Computed values

compound & system & theory & remark & result \\
\hline
dried amorphous SiO$_{2}$ surface with strained, exposed Si and a free OH density of 1.4 nm⁻² & C atom (bonded to 3 H and C; 2.8 Å above the adsorbate-free surface's top heavy atom) of intact adsorbed SiMe3(NEt2), 0.69 nm⁻² coverage & r2SCAN ΔSCF on r2SCAN+rVV10 geometries & its lab check passed, but had no case like this; one small patch, and a learned potential made the glass; the surface is metastable, as it has a lower form & C 1s core-electron binding energy (CEBE) from the adsorbate-free substrate's vacuum level on a scale anchored to one measured line 291.42 eV \\
Mo(110) with half a monolayer of O adsorbed at three-fold hollows in a (2×1) pattern & C atom (bonded to H and 2 C) of intact adsorbed hexafluoroacetylacetone (enol), 0.89 nm⁻² coverage & PBEsol ΔSCF on r2SCAN+rVV10 geometries & its lab check passed, but had no case like this; at best metastable, as a reacted form is lower & BE(C 1s) relative to the Fermi edge with single-line experimental calibration 284.30 eV \\
bare Ru(0001) & C atom (bonded to 3 H and C; one of 2 alike) of intact adsorbed tricarbonyl(2,3-dimethylbutadiene)ruthenium, coverage 0.99 per nm² & PBEsol ΔSCF on r2SCAN+rVV10 geometries & its lab check passed, but had no case like this; at best metastable, as a reacted form is lower; the hole is probably overscreened in this small cell; a charge-transfer final state, so the main line may lie higher & BE(C 1s) relative to the Fermi edge with single-line experimental calibration 284.95 eV \\